O atom in an interstitial site of the asymmetric 86° (8 9̄ 1 5)/(4 3̄ 1̄ 1̄5) GB in hcp Ru, MLFF-screened site, rank 11 out of 143 counting from the most stable, areal solute concentration 0.97 atoms/nm²; r²SCAN (remark: not checked against measurements); segregation energy, E_seg = E(segregated) − E(most stable site in bulk Ru) -1.83 eV